Simulation summary

Q: What does r2SCAN meta-GGA give for a Ga atom (bonded to 4 O; 3.32 Å from the defect) at interstitial H (charge +1; as a hydroxyl; nearest metals Ga at 2.4 Å, Zn at 2.6 Å, Ga at 2.7 Å, Ga at 3.3 Å and In at 3.4 Å) in a-InGaZnO (In:Ga:Zn = 1:2:1) (remark: not checked against measurements; a learned potential made the glass; without the cell's charged background, about 0.2 eV higher per unit of positive charge; with the core hole its sign may differ)?
A: The Ga 1s binding energy shift without final-state effects, relative to the Ga average in the defect-free film is -0.18 eV and the initial-state contribution to the Ga 1s binding energy shift, referenced to the same atom with no defect present is 0.04 eV.

Task: estimate the r2SCAN meta-GGA result for a Ga atom (bonded to 6 O; to 5 O without the defect; 2.61 Å from the defect) at interstitial H (charge -1; as a hydroxyl; nearest metals Zn at 2.2 Å, Ga at 2.6 Å, Ga at 2.7 Å, Ga at 2.8 Å and Ga at 2.9 Å) in amorphous GaZnO_x (Ga/Zn = 5/1) (remark: not checked against measurements; a learned potential made the glass; metals trap two of the electrons; includes a lasting rearrangement of the glass; without the cell's charged background, about 0.2 eV higher per unit of positive charge; with the core hole its sign may differ).
Answer: Ga 1s binding energy shift without final-state effects, relative to the Ga average in the defect-free film -0.25 eV and initial-state contribution to the Ga 1s binding energy shift, referenced to the same atom with no defect present -0.31 eV

Task: estimate the r2SCAN meta-GGA result for a Ga atom (bonded to 4 O and 1 H; to 5 O without the defect; 1.74 Å from the defect) at an O vacancy with one H 2.9 Å away (charge -1; as H on metal; the missing O was bonded to 4 Ga; the metals nearest to the vacant site are Ga at 1.4 Å, Ga at 1.5 Å, Ga at 2.4 Å, Ga at 3.5 Å and Ga at 3.8 Å) in amorphous InGaO_x (In/Ga = 1/5) (remark: not checked against measurements; a learned potential made the glass; metals trap two of the electrons, and in HSE06 such forms are almost never as stable as charge +1; without the cell's charged background, about 0.2 eV higher per unit of positive charge; with the core hole its sign may differ).
Answer: Ga 1s binding energy shift without final-state effects, relative to the Ga average in the defect-free film 0.06 eV and initial-state contribution to the Ga 1s binding energy shift, referenced to the same atom with no defect present 0.15 eV

Task: estimate the r2SCAN meta-GGA result for a Ga atom (with a share of the trapped electrons; neighbours O at 1.90, 1.90 and 1.91 Å; nearest metal Ga at 2.39 Å; 2.25 Å from the defect) at an O vacancy holding one H (charge -1; as H on metal; the missing O was bonded to 3 Ga; nearest metals Ga at 1.9 Å, Ga at 2.2 Å, Ga at 2.5 Å, Ga at 2.5 Å and Ga at 2.9 Å) in amorphous InGaO_x (In/Ga = 1/2) (remark: not checked against measurements; a learned potential made the glass; metals trap two of the electrons, and in HSE06 such forms are almost never as stable as charge +1; includes a lasting rearrangement of the glass; without the cell's charged background, about 0.2 eV higher per unit of positive charge; with the core hole its sign may differ).
Answer: Ga 1s binding energy shift without final-state effects, relative to the Ga average in the defect-free film -0.25 eV and initial-state contribution to the Ga 1s binding energy shift, referenced to the same atom with no defect present -0.68 eV

Task: estimate the r2SCAN meta-GGA result for a Ga atom (with a share of the trapped electrons; neighbours O at 1.94, 1.97 and 2.03 Å; nearest metal In at 2.80 Å; 4.64 Å from the defect) at interstitial H (charge -1; as a hydroxyl; nearest metals Zn at 2.4 Å, Zn at 2.5 Å, In at 2.6 Å, Ga at 2.9 Å and Ga at 3.3 Å) in a-InGaZnO (In:Ga:Zn = 2:3:1) (remark: not checked against measurements; a learned potential made the glass; metals trap two of the electrons, and in HSE06 such forms are almost never as stable as charge +1; includes a lasting rearrangement of the glass; without the cell's charged background, about 0.2 eV higher per unit of positive charge; with the core hole its sign may differ).
Answer: Ga 1s binding energy shift without final-state effects, relative to the Ga average in the defect-free film 0.59 eV and initial-state contribution to the Ga 1s binding energy shift, referenced to the same atom with no defect present 0.43 eV

Q: What does r2SCAN meta-GGA give for a Ga atom (with a share of the trapped electrons; neighbours O at 1.91, 1.95 and 1.95 Å; nearest metal Ga at 2.48 Å; 4.45 Å from the defect) at an O vacancy holding one H (charge -1; as H on metal; the missing O was bonded to 1 In and 3 Ga; nearest metals Ga at 1.8 Å, Ga at 2.0 Å, In at 2.5 Å, Ga at 2.5 Å and Ga at 3.1 Å) in amorphous In-Ga-Zn oxide (In:Ga:Zn = 1:4:1) (remark: not checked against measurements; a learned potential made the glass; metals trap two of the electrons, and in HSE06 such forms are almost never as stable as charge +1; without the cell's charged background, about 0.2 eV higher per unit of positive charge; with the core hole its sign may differ)?
A: The Ga 1s binding energy shift without final-state effects, relative to the Ga average in the defect-free film is -0.20 eV and the initial-state contribution to the Ga 1s binding energy shift, referenced to the same atom with no defect present is -0.59 eV.

Task: estimate the r2SCAN meta-GGA result for a Ga atom (with a share of the trapped electrons; neighbours O at 1.84, 1.91 and 1.96 Å; nearest metal Ga at 2.54 Å; 3.81 Å from the defect) at an O vacancy holding one H (charge -1; as H on metal; the missing O was bonded to 2 In and 2 Ga; nearest metals Ga at 1.7 Å, Ga at 1.9 Å, In at 2.9 Å, In at 3.4 Å and In at 3.4 Å) in amorphous In-Ga-Zn oxide (In:Ga:Zn = 3:2:1) (remark: not checked against measurements; a learned potential made the glass; it may ionize in a larger cell; metals trap two of the electrons, and in HSE06 such forms are almost never as stable as charge +1; includes a lasting rearrangement of the glass; without the cell's charged background, about 0.2 eV higher per unit of positive charge; with the core hole its sign may differ).
Answer: Ga 1s binding energy shift without final-state effects, relative to the Ga average in the defect-free film 0.12 eV and initial-state contribution to the Ga 1s binding energy shift, referenced to the same atom with no defect present -0.14 eV

Task: estimate the r2SCAN meta-GGA result for a Ga atom (with a share of the trapped electrons; neighbours O at 1.86, 1.88 and 2.03 Å; nearest metal Ga at 2.72 Å; 1.51 Å from the defect) at an O vacancy (charge 0; the missing O was bonded to 2 Ga and 1 Zn; nearest metals Ga at 1.5 Å, Ga at 1.7 Å, Zn at 2.6 Å, Zn at 3.2 Å and Ga at 3.6 Å) in amorphous Ga-Zn oxide (Ga:Zn = 2:1) (remark: not checked against measurements; a learned potential made the glass; with the core hole its sign may differ).
Answer: Ga 1s binding energy shift without final-state effects, relative to the Ga average in the defect-free film 0.40 eV and initial-state contribution to the Ga 1s binding energy shift, referenced to the same atom with no defect present 0.31 eV

Task: estimate the r2SCAN meta-GGA result for a Ga atom (bonded to 6 O; 3.89 Å from the defect) at interstitial H (charge -1; as H on metal; nearest metals In at 1.9 Å, In at 2.0 Å, In at 2.3 Å, Ga at 3.2 Å and In at 3.3 Å) in amorphous InGaO_x (In/Ga = 2/1) (remark: not checked against measurements; a learned potential made the glass; usually not the lowest form at this charge; without the cell's charged background, about 0.2 eV higher per unit of positive charge; with the core hole its sign may differ).
Answer: Ga 1s binding energy shift without final-state effects, relative to the Ga average in the defect-free film 0.00 eV and initial-state contribution to the Ga 1s binding energy shift, referenced to the same atom with no defect present -0.11 eV

Q: What does r2SCAN meta-GGA give for a Ga atom (bonded to 4 O; 3.05 Å from the defect) at an O vacancy (charge +2; the missing O was bonded to 2 Ga and 1 Zn; nearest metals Ga at 3.0 Å, Zn at 3.0 Å, Ga at 3.0 Å, Ga at 3.0 Å and Ga at 3.7 Å) in amorphous Ga-Zn oxide (Ga:Zn = 1:1) (remark: not checked against measurements; a learned potential made the glass; includes a lasting rearrangement of the glass; without the cell's charged background, about 0.2 eV higher per unit of positive charge; with the core hole its sign may differ)?
A: The Ga 1s binding energy shift without final-state effects, relative to the Ga average in the defect-free film is 0.33 eV and the initial-state contribution to the Ga 1s binding energy shift, referenced to the same atom with no defect present is 0.27 eV.

Task: estimate the r2SCAN meta-GGA result for a Ga atom (with a share of the trapped electrons; neighbours O at 1.88, 1.97, 2.08 and 2.08 Å; nearest metal Ga at 2.54 Å; 1.65 Å from the defect) at an O vacancy (charge 0; the missing O was bonded to 3 Ga; nearest metals Ga at 1.4 Å, Ga at 1.7 Å, Ga at 2.3 Å, Ga at 3.0 Å and Ga at 3.6 Å) in amorphous Ga2O3 (remark: not checked against measurements; a learned potential made the glass; with the core hole its sign may differ).
Answer: Ga 1s binding energy shift without final-state effects, relative to the Ga average in the defect-free film -0.12 eV and initial-state contribution to the Ga 1s binding energy shift, referenced to the same atom with no defect present 0.16 eV

Task: estimate the r2SCAN meta-GGA result for a Ga atom (bonded to 4 O; 3.39 Å from the defect) at an O vacancy (charge +2; the missing O was bonded to 3 In and 1 Ga; nearest metals In at 2.1 Å, Ga at 2.2 Å, In at 2.3 Å, In at 2.6 Å and Ga at 3.4 Å) in amorphous InGaO_x (In/Ga = 1/1) (remark: not checked against measurements; a learned potential made the glass; without the cell's charged background, about 0.2 eV higher per unit of positive charge; with the core hole its sign may differ).
Answer: Ga 1s binding energy shift without final-state effects, relative to the Ga average in the defect-free film 0.20 eV and initial-state contribution to the Ga 1s binding energy shift, referenced to the same atom with no defect present 0.18 eV